Relaxed structures from a DFT study of Na on Cd's site at the Cd core of the Frank partial of interstitial type in CdTe (F-43m)

They can include metastable forms and reference structures, such as a clean host or a free molecule. Learned potentials proposed many of the starting structures, and made any amorphous part.

The defect in the dipole's cell (Cd311NaTe312, charge +1), relaxed in r2SCAN:
624
Lattice="24.1519 -24.6526 0.0031 23.9229 24.6526 -0.1369 0 0 18.5481" pbc="T T T"
Te 33.384 -8.46 -0.067
Cd 36.162 -7.896 -0.07
Cd 28.056 -7.107 -0.059
Te 25.302 3.312 -0.059
Cd 28.01 4.253 -0.071
Te 19.864 7.129 -0.07
Te 28.034 7.105 -0.086
Cd 22.584 8.008 -0.082
Cd 30.694 8.147 -0.105
Cd 38.497 9.278 -0.13
Te 30.757 11.014 -0.116
Te 14.639 11.628 -0.068
Cd 33.288 12.357 -0.129
Te 27.927 -15.604 -0.03
Cd 30.618 -14.746 -0.029
Te 14.691 -12.538 0.015
Te 30.642 -11.929 -0.038
Te 22.635 -11.83 -0.031
Cd 17.258 -11.261 -0.01
Cd 33.411 -11.314 -0.045
Cd 25.305 -10.85 -0.039
Te 9.508 -9.464 0.001
Te 17.366 -8.416 -0.009
Cd 12.06 -8.154 0.021
Te 25.351 -8.009 -0.042
Cd 19.943 -7.169 -0.026
Te 12.23 -5.33 0.046
Cd 6.77 -5.096 0.009
Te 19.973 -4.308 -0.027
Te 28.106 -4.252 -0.044
Cd 22.647 -3.311 -0.037
Te 6.707 -2.278 -0.003
Cd 36.681 -1.21 -0.006
Te 22.625 -0.453 -0.043
Te 30.871 -0.545 -0.028
Cd 17.06 0.307 -0.038
Cd 25.342 0.459 -0.04
Te 17.014 3.318 0.013
Te 33.427 3.495 -0.03
Cd 19.74 4.247 -0.043
Te 11.853 8.553 0.021
Cd 14.692 8.761 -0.041
Cd 11.818 5.797 0.295
Te 8.071 1.559 2.004
Cd 13.67 -1.028 2.087
Te 40.341 1.355 2.137
Cd 45.457 2.385 2.116
Cd 24.104 23.229 2.148
Te 37.443 -9.061 2.232
Cd 32.135 -7.36 2.248
Te 40.285 -5.837 2.205
Cd 43.033 -5.185 2.186
Te 16.012 -4.681 2.234
Te 32.175 -4.482 2.245
Cd 34.988 -3.964 2.225
Te 43.137 -2.368 2.161
Cd 40.528 -1.426 2.24
Cd 8.057 -1.237 2.223
Te 34.99 -0.916 2.235
Cd 5.372 2.402 2.176
Te 12.854 4.105 2.232
Te 37.343 4.525 2.217
Cd 39.94 5.751 2.191
Te 23.956 7.077 2.24
Te 32.076 7.271 2.238
Cd 26.652 8.028 2.233
Cd 18.589 8.21 2.247
Cd 34.566 8.706 2.157
Te 26.726 10.875 2.211
Te 18.646 11.068 2.229
Te 34.689 11.547 2.181
Cd 21.374 11.857 2.219
Cd 29.383 11.917 2.201
Cd 13.343 12.726 2.244
Te 21.417 14.694 2.192
Te 29.457 14.767 2.187
Cd 24.104 15.604 2.19
Cd 16.1 15.993 2.212
Cd 32.042 15.979 2.187
Te 24.108 18.438 2.165
Cd 26.758 19.425 2.174
Te 24.17 -23.254 2.26
Te 21.365 -19.453 2.288
Te 29.198 -19.44 2.27
Cd 23.994 -18.423 2.287
Te 16.002 -16.086 2.328
Te 31.92 -15.742 2.278
Te 23.951 -15.598 2.288
Cd 18.603 -14.91 2.303
Cd 26.611 -14.629 2.281
Te 34.687 -12.345 2.299
Te 18.659 -12.078 2.305
Te 26.637 -11.799 2.282
Cd 13.294 -11.743 2.329
Cd 21.272 -10.929 2.289
Cd 29.339 -10.923 2.276
Te 21.324 -8.082 2.287
Te 29.379 -8.086 2.268
Cd 15.953 -7.538 2.276
Cd 23.995 -7.082 2.279
Te 8.229 -5.847 2.303
Te 24.042 -4.23 2.276
Cd 18.568 -3.401 2.291
Cd 26.745 -3.312 2.273
Te 2.821 -2.392 2.312
Te 18.51 -0.516 2.288
Te 26.77 -0.453 2.276
Cd 21.21 0.467 2.27
Cd 29.483 0.474 2.263
Te 21.161 3.328 2.274
Te 29.4 3.33 2.272
Cd 23.892 4.227 2.261
Cd 32.038 4.403 2.297
Cd 15.642 4.579 2.255
Cd 7.692 6.104 2.273
Te 15.839 7.495 2.263
Te 13.433 -8.908 2.358
Cd 10.806 -4.592 2.359
Te 10.872 -1.754 2.447
Cd 10.535 9.483 2.368
Cd 37.81 1.968 3.172
Cd 36.807 -0.355 4.442
Cd 11.775 5.469 4.442
Cd 25.494 -22.239 4.526
Cd 38.925 -4.928 4.509
Te 39.028 -2.107 4.499
Cd 44.406 -1.427 4.489
Te 3.991 1.447 4.469
Te 44.296 1.379 4.473
Cd 41.639 2.22 4.488
Cd 8.961 2.364 4.534
Te 41.372 5.021 4.495
Te 35.941 8.022 4.523
Cd 38.505 9.312 4.506
Te 22.684 10.858 4.535
Te 30.752 11.031 4.529
Cd 25.371 11.804 4.529
Cd 17.383 12.14 4.547
Cd 33.296 12.348 4.501
Te 25.433 14.647 4.506
Te 17.387 14.975 4.532
Cd 20.131 15.674 4.517
Cd 28.09 15.656 4.504
Te 20.159 18.497 4.502
Te 28.112 18.494 4.48
Cd 22.836 19.404 4.498
Te 22.873 22.235 4.481
Te 25.289 -19.414 4.592
Cd 20.06 -18.537 4.616
Cd 27.928 -18.438 4.587
Te 19.997 -15.727 4.622
Te 27.916 -15.618 4.592
Cd 30.602 -14.761 4.578
Cd 22.629 -14.658 4.61
Te 14.702 -12.513 4.642
Te 30.626 -11.941 4.595
Te 22.638 -11.826 4.611
Cd 33.389 -11.32 4.619
Cd 17.263 -11.226 4.612
Cd 25.309 -10.846 4.603
Te 9.507 -9.466 4.645
Te 33.36 -8.472 4.587
Te 17.351 -8.383 4.595
Te 25.358 -8.003 4.6
Cd 36.149 -8.016 4.559
Cd 19.944 -7.177 4.604
Cd 28.063 -7.102 4.59
Cd 6.8 -5.061 4.598
Te 36.106 -5.12 4.58
Te 19.984 -4.317 4.591
Te 28.132 -4.244 4.59
Cd 14.695 -3.928 4.624
Cd 30.885 -3.469 4.572
Cd 22.654 -3.309 4.589
Te 6.825 -2.233 4.565
Cd 4.14 -1.37 4.598
Te 22.637 -0.452 4.581
Te 30.874 -0.542 4.599
Cd 17.105 0.403 4.614
Cd 25.351 0.464 4.587
Te 25.298 3.316 4.587
Te 16.966 3.356 4.573
Te 33.545 3.46 4.586
Cd 19.719 4.246 4.582
Cd 28 4.256 4.595
Te 8.966 5.169 4.596
Cd 35.911 5.209 4.561
Te 19.862 7.127 4.567
Te 28.03 7.108 4.556
Cd 22.583 8.007 4.559
Cd 30.683 8.173 4.555
Te 11.835 8.314 4.619
Cd 14.643 8.723 4.563
Te 14.604 11.588 4.561
Cd 12.034 -8.106 4.674
Te 12.141 -5.273 4.747
Te 14.582 -1.072 4.677
Te 11.704 1.764 4.934
Cd 33.402 0.629 4.967
Cd 11.544 -1.094 5.074
Cd 37.742 1.849 6.037
Te 40.257 -5.832 6.835
Cd 43.012 -5.192 6.818
Te 43.116 -2.379 6.798
Cd 40.493 -1.468 6.831
Te 40.377 1.332 6.847
Te 7.658 1.401 6.795
Cd 45.588 2.392 6.762
Cd 39.936 5.748 6.799
Cd 34.522 8.748 6.849
Te 34.675 11.577 6.836
Cd 29.378 11.926 6.848
Te 21.429 14.681 6.832
Te 29.447 14.772 6.83
Cd 24.115 15.595 6.828
Cd 16.098 15.997 6.848
Cd 32.03 15.987 6.822
Te 24.145 18.429 6.807
Cd 26.795 19.426 6.802
Cd 24.157 23.242 6.781
Te 24.296 -23.24 6.885
Te 21.395 -19.453 6.924
Te 29.191 -19.399 6.918
Cd 24.017 -18.421 6.912
Te 31.899 -15.711 6.908
Te 23.969 -15.597 6.922
Cd 18.596 -14.901 6.935
Cd 26.631 -14.633 6.917
Te 34.691 -12.406 6.913
Te 18.647 -12.067 6.932
Te 26.643 -11.802 6.919
Cd 21.264 -10.928 6.928
Cd 29.345 -10.927 6.917
Te 37.444 -9.094 6.871
Te 21.315 -8.08 6.924
Te 29.39 -8.084 6.911
Cd 15.981 -7.596 6.941
Cd 32.145 -7.354 6.918
Cd 23.986 -7.078 6.914
Te 8.167 -5.838 6.949
Te 16.096 -4.747 6.925
Te 32.184 -4.462 6.913
Te 24.036 -4.226 6.911
Cd 34.964 -3.86 6.874
Cd 18.613 -3.384 6.908
Cd 26.743 -3.316 6.907
Te 2.874 -2.389 6.909
Te 35.087 -0.784 6.887
Te 18.552 -0.507 6.909
Te 26.755 -0.457 6.912
Cd 29.467 0.448 6.925
Cd 21.24 0.473 6.899
Cd 5.05 2.445 6.873
Te 21.149 3.334 6.904
Te 29.432 3.313 6.899
Cd 23.878 4.23 6.901
Cd 32.094 4.359 6.909
Te 37.358 4.481 6.87
Cd 7.701 6.15 6.903
Te 23.955 7.08 6.88
Te 32.076 7.24 6.868
Te 15.811 7.475 6.895
Cd 26.65 8.032 6.874
Cd 18.582 8.195 6.885
Cd 10.534 9.402 6.912
Te 26.723 10.878 6.852
Te 18.644 11.049 6.862
Cd 21.374 11.843 6.854
Cd 13.342 12.696 6.886
Te 15.999 -16.089 6.955
Cd 13.297 -11.753 6.96
Te 13.444 -8.922 6.971
Cd 8.073 -1.408 6.952
Cd 15.901 4.527 6.964
Cd 10.697 -4.515 7.082
Te 12.973 4.715 7.098
Te 10.749 -1.744 7.594
Te 12.001 2.134 7.644
Te 14.539 -0.91 8.816
Cd 9.202 2.522 8.801
Te 38.945 -2.055 9.085
Cd 44.41 -1.43 9.113
Cd 37.002 0.113 9.121
Te 44.326 1.381 9.065
Te 41.395 5.091 9.111
Te 35.958 7.933 9.125
Cd 38.493 9.292 9.136
Te 20.178 18.505 9.121
Te 28.083 18.481 9.139
Cd 22.853 19.417 9.118
Te 22.89 22.247 9.097
Te 25.276 -19.405 9.243
Cd 20.096 -18.513 9.246
Cd 27.915 -18.434 9.241
Te 20.006 -15.706 9.25
Te 27.918 -15.616 9.242
Cd 30.609 -14.767 9.244
Cd 22.641 -14.655 9.241
Te 30.626 -11.95 9.236
Te 22.639 -11.824 9.243
Cd 33.399 -11.368 9.238
Cd 25.309 -10.846 9.235
Te 33.36 -8.511 9.228
Te 25.35 -8.005 9.231
Cd 36.144 -8.017 9.186
Cd 19.945 -7.165 9.244
Cd 28.055 -7.107 9.229
Te 36.103 -5.131 9.158
Cd 38.926 -4.868 9.152
Te 19.974 -4.304 9.243
Te 28.123 -4.25 9.221
Cd 14.672 -3.752 9.155
Cd 30.865 -3.437 9.246
Cd 22.647 -3.309 9.23
Te 22.631 -0.45 9.228
Te 30.911 -0.532 9.222
Cd 17.058 0.307 9.238
Cd 25.348 0.463 9.236
Te 3.925 1.43 9.232
Cd 41.698 2.317 9.151
Te 25.302 3.315 9.215
Te 33.533 3.373 9.217
Cd 19.735 4.246 9.235
Cd 28.014 4.244 9.217
Cd 35.859 5.08 9.216
Te 9.041 5.26 9.213
Te 19.86 7.127 9.207
Te 28.029 7.099 9.191
Cd 22.579 8.008 9.198
Cd 30.684 8.154 9.186
Cd 14.691 8.741 9.229
Te 22.676 10.858 9.18
Te 30.752 11.018 9.163
Te 14.645 11.605 9.194
Cd 25.364 11.797 9.172
Cd 17.42 12.155 9.184
Cd 33.281 12.367 9.158
Te 25.423 14.638 9.154
Te 17.41 14.983 9.154
Cd 28.078 15.646 9.151
Cd 20.152 15.685 9.152
Cd 25.446 -22.227 9.257
Te 14.691 -12.524 9.281
Cd 17.26 -11.254 9.26
Te 9.503 -9.454 9.279
Te 17.367 -8.41 9.261
Cd 12.058 -8.149 9.297
Te 12.227 -5.325 9.322
Cd 6.774 -5.098 9.288
Te 6.715 -2.28 9.273
Cd 4.055 -1.388 9.264
Te 17.01 3.317 9.288
Te 11.849 8.547 9.294
Cd 33.59 0.464 9.409
Cd 11.811 5.79 9.567
Cd 37.772 2.004 10.898
Te 8.066 1.559 11.281
Te 40.304 -5.854 11.413
Cd 43.047 -5.176 11.44
Te 43.105 -2.364 11.416
Cd 40.474 -1.43 11.367
Cd 13.669 -1.029 11.363
Cd 45.479 2.383 11.429
Cd 34.556 8.712 11.447
Cd 24.123 23.227 11.437
Te 29.188 -19.447 11.545
Te 37.454 -9.12 11.481
Cd 15.953 -7.537 11.549
Te 16.013 -4.681 11.507
Te 24.035 -4.23 11.543
Cd 34.916 -4.118 11.549
Cd 26.738 -3.314 11.537
Cd 8.057 -1.238 11.502
Te 26.779 -0.457 11.541
Cd 21.212 0.465 11.543
Te 40.486 1.375 11.466
Cd 5.364 2.394 11.456
Te 21.159 3.327 11.549
Te 29.429 3.301 11.527
Te 12.85 4.101 11.507
Cd 23.891 4.225 11.537
Cd 32.091 4.343 11.526
Cd 15.639 4.577 11.532
Te 37.416 4.666 11.513
Cd 40.024 5.818 11.45
Cd 7.684 6.091 11.548
Te 23.953 7.076 11.517
Te 32.09 7.228 11.489
Te 15.834 7.492 11.542
Cd 26.651 8.026 11.51
Cd 18.585 8.205 11.527
Te 26.725 10.874 11.49
Te 18.644 11.062 11.512
Te 34.687 11.552 11.462
Cd 21.371 11.853 11.5
Cd 29.381 11.92 11.482
Cd 13.345 12.679 11.511
Te 21.42 14.689 11.48
Te 29.456 14.769 11.467
Cd 24.106 15.601 11.472
Cd 16.1 15.98 11.469
Cd 32.044 15.976 11.474
Te 24.115 18.434 11.453
Cd 26.764 19.423 11.456
Te 24.192 -23.257 11.552
Te 21.374 -19.454 11.576
Cd 24.001 -18.429 11.567
Te 16.021 -16.033 11.591
Te 31.912 -15.755 11.553
Te 23.95 -15.605 11.565
Cd 18.626 -14.883 11.577
Cd 26.608 -14.642 11.556
Te 34.682 -12.366 11.583
Te 18.663 -12.056 11.577
Te 26.62 -11.814 11.558
Cd 13.295 -11.742 11.602
Cd 29.323 -10.953 11.555
Cd 21.278 -10.92 11.563
Te 13.434 -8.907 11.631
Te 21.322 -8.075 11.56
Te 29.344 -8.119 11.551
Cd 32.099 -7.421 11.558
Cd 23.994 -7.081 11.555
Te 8.229 -5.849 11.585
Cd 10.806 -4.593 11.639
Te 32.104 -4.549 11.556
Cd 18.569 -3.401 11.564
Te 2.837 -2.395 11.594
Te 34.733 -1.055 11.612
Te 18.511 -0.516 11.562
Cd 29.509 0.432 11.563
Cd 10.527 9.464 11.646
Te 10.872 -1.756 11.727
Cd 37.056 -0.004 12.962
Te 38.932 -2.113 13.63
Cd 38.906 -4.943 13.686
Cd 44.382 -1.423 13.74
Cd 11.773 5.467 13.716
Cd 25.489 -22.243 13.83
Cd 36.15 -8.044 13.791
Te 36.138 -5.226 13.81
Te 6.826 -2.233 13.846
Cd 33.515 0.441 13.809
Te 3.989 1.446 13.758
Te 44.276 1.385 13.766
Cd 8.964 2.363 13.81
Te 16.966 3.356 13.85
Te 33.527 3.382 13.823
Cd 28.014 4.241 13.841
Cd 35.848 5.125 13.842
Te 41.392 5.072 13.783
Te 19.86 7.127 13.847
Te 28.041 7.097 13.821
Cd 22.582 8.006 13.837
Te 35.945 7.964 13.782
Cd 30.7 8.153 13.806
Cd 14.642 8.726 13.844
Cd 38.489 9.297 13.77
Te 22.682 10.858 13.817
Te 30.759 11.015 13.796
Cd 25.368 11.804 13.807
Cd 17.375 12.148 13.823
Cd 33.305 12.333 13.794
Te 25.431 14.646 13.789
Te 17.375 14.982 13.805
Cd 20.117 15.686 13.792
Cd 28.088 15.655 13.784
Te 20.144 18.508 13.776
Te 28.111 18.494 13.764
Cd 22.822 19.409 13.773
Te 22.854 22.24 13.75
Te 25.286 -19.418 13.879
Cd 20.083 -18.521 13.907
Cd 27.924 -18.446 13.867
Te 20.004 -15.713 13.899
Te 27.908 -15.627 13.87
Cd 30.595 -14.776 13.854
Cd 22.635 -14.654 13.888
Te 14.698 -12.523 13.914
Te 30.614 -11.959 13.872
Te 22.634 -11.824 13.887
Cd 33.374 -11.33 13.901
Cd 17.256 -11.23 13.887
Cd 25.305 -10.851 13.882
Te 9.513 -9.479 13.927
Te 33.348 -8.495 13.881
Te 17.348 -8.385 13.869
Te 25.344 -8.012 13.877
Cd 19.941 -7.179 13.879
Cd 28.049 -7.116 13.883
Cd 6.799 -5.061 13.878
Te 19.982 -4.318 13.864
Te 28.086 -4.262 13.859
Cd 14.699 -3.932 13.899
Cd 30.835 -3.496 13.925
Cd 22.653 -3.311 13.862
Cd 4.141 -1.37 13.886
Te 30.853 -0.563 13.909
Te 22.64 -0.454 13.851
Cd 17.107 0.403 13.889
Cd 25.358 0.456 13.856
Cd 41.625 2.277 13.866
Te 25.305 3.309 13.852
Cd 19.719 4.245 13.859
Te 8.964 5.167 13.871
Te 11.834 8.31 13.898
Te 14.598 11.588 13.85
Cd 12.038 -8.113 13.952
Te 12.145 -5.279 14.024
Te 14.585 -1.075 13.951
Te 11.708 1.764 14.212
Cd 11.549 -1.094 14.353
Cd 37.475 1.792 14.94
Cd 40.474 -1.351 15.825
Na 35.11 -3.348 15.97
Te 43.064 -2.357 16.043
Te 40.22 -5.809 16.074
Cd 42.964 -5.177 16.078
Te 7.665 1.402 16.074
Te 40.146 1.389 16.057
Cd 45.547 2.373 16.069
Cd 32.078 4.352 16.118
Te 37.358 4.386 16.088
Cd 39.879 5.743 16.055
Te 32.087 7.237 16.124
Cd 26.659 8.025 16.136
Cd 34.567 8.695 16.13
Te 26.727 10.873 16.123
Te 18.637 11.062 16.141
Te 34.693 11.533 16.117
Cd 21.367 11.853 16.13
Cd 29.384 11.914 16.113
Te 21.416 14.692 16.109
Te 29.45 14.763 16.103
Cd 24.104 15.603 16.104
Cd 16.067 16.025 16.109
Cd 32.03 15.984 16.096
Te 24.128 18.438 16.087
Cd 26.782 19.428 16.079
Cd 24.135 23.241 16.054
Te 24.266 -23.24 16.179
Te 21.392 -19.463 16.218
Te 29.195 -19.397 16.197
Cd 24.011 -18.423 16.198
Te 15.983 -16.09 16.224
Te 31.9 -15.71 16.186
Te 23.967 -15.599 16.202
Cd 18.581 -14.906 16.206
Cd 26.629 -14.634 16.196
Te 34.69 -12.402 16.192
Te 18.639 -12.071 16.207
Cd 13.301 -11.767 16.238
Te 26.645 -11.803 16.196
Cd 21.257 -10.932 16.204
Cd 29.346 -10.917 16.191
Te 37.42 -9.074 16.16
Te 13.447 -8.934 16.248
Te 21.308 -8.084 16.201
Te 29.405 -8.081 16.186
Cd 15.982 -7.601 16.218
Cd 32.15 -7.251 16.179
Cd 23.978 -7.084 16.192
Te 8.169 -5.841 16.224
Te 16.099 -4.751 16.2
Te 32.241 -4.413 16.174
Te 24.021 -4.233 16.189
Cd 18.615 -3.387 16.184
Cd 26.729 -3.324 16.184
Te 2.854 -2.387 16.186
Cd 8.076 -1.407 16.23
Te 18.555 -0.509 16.183
Te 26.743 -0.464 16.189
Cd 29.458 0.444 16.209
Cd 21.244 0.471 16.171
Cd 5.059 2.448 16.153
Te 21.155 3.332 16.176
Te 29.415 3.31 16.163
Cd 23.887 4.225 16.168
Cd 15.902 4.533 16.24
Cd 7.705 6.152 16.179
Te 23.962 7.075 16.151
Te 15.812 7.483 16.176
Cd 18.582 8.207 16.162
Cd 10.534 9.409 16.189
Cd 13.337 12.727 16.173
Te 35.23 -0.123 16.305
Cd 10.7 -4.518 16.356
Te 12.975 4.719 16.373
Te 10.751 -1.748 16.872
Te 12.007 2.138 16.92
Te 14.541 -0.911 18.089
Cd 9.21 2.527 18.076
Te 39.254 -2.086 18.337
Te 44.193 1.399 18.349
Cd 41.537 2.318 18.303
Te 36.131 -5.031 18.421
Cd 14.675 -3.753 18.429
Cd 30.858 -3.484 18.432
Cd 44.358 -1.408 18.356
Cd 33.447 0.62 18.384
Cd 35.844 4.991 18.386
Te 41.338 5.096 18.386
Te 35.989 7.855 18.422
Te 22.677 10.859 18.448
Cd 25.366 11.796 18.44
Te 25.422 14.638 18.422
Te 17.388 15.012 18.426
Cd 28.077 15.643 18.419
Cd 20.132 15.705 18.423
Te 20.142 18.527 18.388
Te 28.081 18.478 18.408
Cd 22.821 19.429 18.391
Te 22.842 22.262 18.365
Cd 25.45 -22.221 18.529
Te 25.285 -19.4 18.521
Cd 20.052 -18.527 18.517
Cd 27.923 -18.422 18.517
Te 19.988 -15.717 18.522
Cd 22.624 -14.662 18.515
Cd 38.925 -4.907 18.451
Cd 4.048 -1.386 18.535
Te 3.925 1.432 18.507
Te 9.048 5.265 18.488
Cd 17.413 12.182 18.46
